Formula; Space group; Case; Method; Remark; Isotropic component of the ⁴⁵Sc hyperfine interaction [MHz]; ⁴⁵Sc dipolar hyperfine coupling constant T (A∥ = a_iso + 2T) [MHz]
w-aluminum nitride; -; Ti(Al)-Sc(Al) associate, charge -1, spin 1, about Cs symmetry, nucleus: Sc with 4 N at 2.05 to 2.09 Å, part of the defect, 2.85 Å from the atom with the most spin; r²SCAN on HSE06 geometries; "transition-metal guests' couplings missed their lab check; the orbital term is left out, and may be large"; -1.62; 4.63
4H-silicon carbide; P63mc; Sc(Si)-F(C) associate, 4H polytype, charge +1, spin 1/2, on the hexagonal site of C and the quasi-cubic site of Si, about Cs symmetry, nucleus: Sc with 4 C at 2.08 to 2.94 Å and 1 F at 2.12 Å, part of the defect, 3.0 Å from the atom with the most spin; PBEsol on HSE06 geometries; transition-metal guests' couplings missed their lab check; 50.2; 11.1
m-zirconia; -; Sc(Zr)-Ge(Zr) associate, charge 0, spin 1/2, about C1 symmetry, nucleus: Sc with 6 O at 2.05 to 2.28 Å, part of the defect, 2.85 Å from the atom with the most spin; HSE06; "transition-metal guests' couplings missed their lab check; a lower, rearranged state exists"; 0.74; 1.38
baddeleyite-type hafnium oxide; -; Sc(Hf)-Lu(Hf) associate, charge -1, spin 1/2, about C1 symmetry, nucleus: Sc with 7 O at 2.06 to 2.25 Å, part of the defect, 2.1 Å from the atom with the most spin; DD-PBE0 on HSE06 geometries; "transition-metal guests' couplings missed their lab check; this charge is never the stable one"; -14.5; 0.46